r²SCAN+rVV10 gives trimethylaluminium adsorbed on a full inhibitor layer of aniline (bound by aniline → C6H6N* + ½ H2; 2.7 per nm²), less one molecule per cell, on clean W(110) (lateral cell area: 1.48 nm²) a shortest distance from the molecule's Al to the surface's W of 2.75 Å, a height of the precursor's Al above the undisturbed layer's top heavy atom of -0.2 Å and a net Bader charge of the adsorbed molecule of -0.06 e. transition-state theory on HSE06-D3(BJ)//r²SCAN+rVV10 predicts that the reaction Mo(CO)6 → Mo(CO)5* + CO on Ge(100)-(2×1), with one H on each dimer atom (1.28 nm² cell, gas at 10 Pa) (remark: r2SCAN+rVV10 missed its lab check on sticking probabilities) has a Arrhenius activation energy of the reaction from the adsorbed state (250 °C) of 1.30 eV, a log10 of the rate constant of the reaction from the adsorbed state in s⁻¹ (250 °C) of 1.1, a log10 of the reverse rate constant in s⁻¹ (250 °C) of 6.5 and a log10 of the reaction probability per collision (250 °C) of -10.9. transition-state theory on optB88-vdW//r²SCAN+rVV10 gives the reaction Hf(NMe2)4 → Hf(NMe2)3* + NMe2* (Hf(NMe2)4 = tetrakis(dimethylamido)hafnium) at a full inhibitor layer of octylphosphonic acid (bound by OctPO3H2 → PC8H18O3* + ½ H2; 5.7 per nm²) on clean Ru(0001) (at a gas pressure of 10 Pa, in a 1.57 nm² simulation cell) (remark: not checked against measurements; a structure isn't fully relaxed; a surface atom is drawn up, over an unknown barrier; from a constrained structure, not a true saddle; the final products' energy is unknown; with estimated vibrations) a log10 of the net rate per site in s⁻¹, ignoring competing reactions (150 °C) of -79.9, a log10 of the net rate per site in s⁻¹, ignoring competing reactions (250 °C) of -65.9 and a log10 of the net rate per site in s⁻¹, ignoring competing reactions (350 °C) of -56.4. transition-state theory on optB88-vdW//r²SCAN+rVV10 gives the reaction MoF6 → MoF5* + F* on GaN(0001) with 0.75 ML OH + 0.25 ML H<sub>2</sub>O on the surface Ga atoms (at a gas pressure of 10 Pa, in a 1.05 nm² simulation cell) (remark: r2SCAN+rVV10 missed its lab check on sticking probabilities; includes a surface proton's move; other bonds change too; the polar slab has an unscreened field; the saddle may be that of another motion; the slab has a lower form; with estimated vibrations) a log10 of the rate constant of the reaction from the adsorbed state in s⁻¹ (250 °C) of 1.7. transition-state theory on optB88-vdW//r²SCAN+rVV10 predicts that tris(acetylacetonato)ruthenium adsorbed on clean Cu(111) (at a gas pressure of 10 Pa, in a 1.48 nm² simulation cell) (remark: not checked against measurements; a lower, reacted state exists) has a log10 of the equilibrium fractional coverage by the intact molecule, ignoring reactions (250 °C) of -9.8. ωB97M-V//r²SCAN+rVV10 gives HfCl4 adsorbed on a full inhibitor layer of aniline (bound by aniline + NH2* → C6H6N* + NH3; 3.8 per nm²), less one molecule per cell, on aminated monoclinic HfO2(001), with 3.8 bridging NH2 and 3.8 bridging OH per nm² (1.06 nm² cell) (remark: not checked against measurements; the slab has a lower form) a molecular adsorption energy (negative if bound) of -2.37 eV. transition-state theory on optB88-vdW//r²SCAN+rVV10 predicts that the reaction MoO2(acac)2 → MoO2(acac)* + acac* (MoO2(acac)2 = bis(acetylacetonato)dioxomolybdenum) on pristine (100) surface of TiN (at a gas pressure of 10 Pa, in a 1.78 nm² simulation cell) (remark: r2SCAN+rVV10 missed its lab check on sticking probabilities; a higher saddle may lie on the way; crowded by its periodic images; the adsorbed molecule has a nearly broken bond; the saddle may be that of another motion) has a log10 of the rate constant of the reaction from the adsorbed state in s⁻¹ (250 °C) of 4.9. HSE06-D3(BJ)//r²SCAN+rVV10 gives bis(ethylcyclopentadienyl)ruthenium adsorbed on a full inhibitor layer of acetic acid (bound by AcOH + OH* → C2H3O2* + H2O; 4.1 per nm²), less one molecule per cell, on a-MoO<sub>3</sub> surface (4.1 OH nm⁻²) representing the native oxide of molybdenum (lateral cell area: 1.46 nm²) (remark: not checked against measurements; a structure isn't fully relaxed; one patch of a glass that a learned potential made; the reference layer relaxed to a lower form) a molecular adsorption energy (negative if bound) of -0.59 eV. r²SCAN+rVV10 gives H2 adsorbed on methylated amorphous SiO2 (a model of SiOCH), with 2.8 Si-CH3 and 1.4 OH per nm², carrying the product of O-H* + WCl5 → O-WCl4* + HCl (1.45 nm² cell) (remark: one patch of a glass that a learned potential made; the reference surface relaxed to a lower form; the slab may have a lower form) a shortest distance from the molecule's H to the surface's Cl of 3.27 Å and a net Bader charge of the adsorbed molecule of 0.00 e. transition-state theory on optB88-vdW//r²SCAN+rVV10 gives the reaction O-[C3H9Si]* + HfCl4 → O-HfCl3* + [C3H9Si]Cl at a full inhibitor layer of (dimethylamino)trimethylsilane (bound by SiMe3(NMe2) + H* → SiC3H9* + C2H7N; 3.0 per nm²) on hydroxylated m-ZrO<sub>2</sub>(-111) with 4.5 bridging OH/nm² (at a gas pressure of 10 Pa, in a 1.33 nm² simulation cell) (remark: not checked against measurements; from a constrained structure, not a true saddle; the top may be a constrained point on the way into the layer; with estimated vibrations) a Arrhenius activation energy of the reaction from the adsorbed state (250 °C) of 0.94 eV, a log10 of the rate constant of the reaction from the adsorbed state in s⁻¹ (250 °C) of 1.5 and a log10 of the reaction probability per collision (250 °C) of -11.6. transition-state theory on rev-vdW-DF2//r²SCAN+rVV10 predicts that the reaction O-H* + Ru(PhEt)(Et-chd) → O-Ru(Et-chd)(PhEt·H)* (Ru(PhEt)(Et-chd) = (1-ethyl-1,4-cyclohexadiene)(ethylbenzene)ruthenium) on amorphous Si<sub>2</sub>N<sub>2</sub>O surface terminated with 1.7 NH<sub>2</sub>, 3.4 OH and 3.4 NH groups per nm² (at a gas pressure of 10 Pa, in a 1.18 nm² simulation cell) (remark: this method missed its lab check on sticking probabilities; a higher saddle may lie on the way; a lower path may exist; an unconfirmed saddle; crowded by its periodic images; from a constrained structure, not a true saddle; its edge-sharing tetrahedra may be unusually reactive; one patch of a glass that a learned potential made; the slab has a lower form; with estimated vibrations) has a log10 of the rate constant of the reaction from the adsorbed state in s⁻¹ (250 °C) of -2.3. transition-state theory on rev-vdW-DF2//r²SCAN+rVV10 predicts that MoCl5 adsorbed on a full inhibitor layer of butanethiol (bound by BuSH → C4H9S* + H*; 3.6 per nm²) on bare CoSi2(111), ending in a Si-Co-Si trilayer (1.10 nm² cell) (remark: not checked against measurements; each molecule is taken to wait as the bound ion; the adsorbed precursor is ionized, so this holds only at about one per cell; with estimated vibrations) has a Arrhenius activation energy of molecular desorption (400 °C) of 1.35 eV, a log10 of the rate constant of molecular desorption in s⁻¹ (250 °C) of 3.8, a log10 of the rate constant of molecular desorption in s⁻¹ (400 °C) of 6.7 and a log10 of the rate constant of molecular desorption in s⁻¹ (550 °C) of 8.6.